CuYO₃ [Pnma, no. 62]; an independent-particle absorption spectrum (r2SCAN+U+rVV10); photovoltaic efficiency limit for an absorber thickness of 30 nm: 8.8 %
VLiS₂ [P6₃/mmc, no. 194]; an independent-particle absorption spectrum (r2SCAN+rVV10, shifted to HSE06's gap); photovoltaic efficiency limit for an absorber thickness of 30 nm: 21.4 %; calculated optical absorption edge minus bandgap: 0.05 eV; birefringence Δn at 589 nm: 1.277; RI at 589 nm: 3.52
orthorhombic CuGeO₃; an independent-particle absorption spectrum (r2SCAN+U+rVV10); photovoltaic efficiency limit for an absorber thickness of 30 nm: 1.8 %